We ran PBE+D3(BJ) on Zr3SnS8 (P-3m1) and found that its lattice parameter along the a axis is 7.316 Å, its cell length c is 5.726 Å, its density ρ is 4.060 g cm⁻³, its ⟨d_NN⟩ is 2.566 Å and its mean interlayer distance is 5.726 Å.
When the (001) facet of stishovite (silicon dioxide) (4.0 Å thick) is calculated with DFT-PBE, the surface energy γ is 2.82 J m⁻². In the lab, SiO2 (amorphous) shows a mean surface energy of 0.26 J/m² (siloxane (Si-O-Si) surface).
We ran DFT-r2SCAN on S(P) in LaFe4P12 (Im-3) (1-in-24 replacement) (remark: doubtful) and found that its density of states within about 0.4 eV of the Fermi energy is 0.168 states/eV per atom.
When O(N) in a sheet of BN (boron nitride) (1-in-16 replacement) is calculated with DFT-r2SCAN, the total spin moment per cell is 1 Bohr magnetons and the maximum local spin moment is 0.093 Bohr magnetons.
We ran DFT-PBEsol on the (010) facet of MnP-type nickel germanide (3.5 Å thick) and found that its electron work function is 4.91 eV.
When Zn3STe2 (C222) is calculated with Stillinger-Weber (force field), the G_Hill is 30.42 GPa, the Young's modulus (Voigt–Reuss–Hill average) is 81.20 GPa and the highest zone-center phonon frequency of the computed cell is 416.9 cm-1.
We ran DFT-PBE on ordered CoSi0.5Ge0.5 (P21) and found that its mean bond length at the Si site for 13-fold coordination is 2.598 Å and its mean bond length at the Ge site for 13-fold coordination is 2.614 Å.
When a two-dimensional crystal of ordered W0.5Mo0.5Te2 is calculated with DFT-r2SCAN, the IP is 4.91 eV.